Calculated properties

crystal, system, theory, remark, result
γ-InSe (R3m) with As on 3.12% of the Se sites (5.3×10²⁰ cm⁻³), "bulk layered crystal, periodic array of neutral dopants, site beside 3 In (in its layer's lower half, along z), at the undoped r2SCAN+rVV10 lattice, site symmetry 3m, no spin-orbit coupling", HSE06 on r2SCAN+rVV10 geometries, "not checked against measurements; another form is close in energy, and other methods may prefer it", hole–dopant scattering potential (rms matrix element × cell volume) for states 0.52 Å⁻¹ apart and 0.36 eV from the band edge 280 eV Å³
ZnSe (F-43m) at 6.25% N occupancy of the Se site (1.4×10²¹ N atoms per cm³), "periodic array of neutral dopants, at the undoped r2SCAN lattice, no spin-orbit coupling", LAK on r2SCAN geometries, not checked against measurements, hole–dopant scattering potential (rms matrix element × cell volume) for states 0.78 Å⁻¹ apart and 0.21 eV from the band edge 2 eV Å³
"Tl-doped Si₃Ge (P-4m2, 1.5×10²¹ cm⁻³, 4.17% of Si sites substituted)", "ordered alloy, periodic array of neutral dopants, site beside 2 Si and 2 Ge, at the undoped r2SCAN lattice, site symmetry mm2, no spin-orbit coupling", HSE06 on r2SCAN geometries, "not checked against measurements; another form is close in energy, and other methods may prefer it", hole–dopant scattering potential (rms matrix element × cell volume) for states 0.81 Å⁻¹ apart and 0.34 eV from the band edge 190 eV Å³
"Zn-doped Si (Fd-3m, 3.12 at.% substitutional Zn, 1.5×10²¹ cm⁻³)", "periodic array of neutral dopants, at the undoped r2SCAN lattice, no spin-orbit coupling", TASK on r2SCAN geometries, not checked against measurements, hole–dopant scattering potential (rms matrix element × cell volume) for states 0.82 Å⁻¹ apart and 0.32 eV from the band edge 200 eV Å³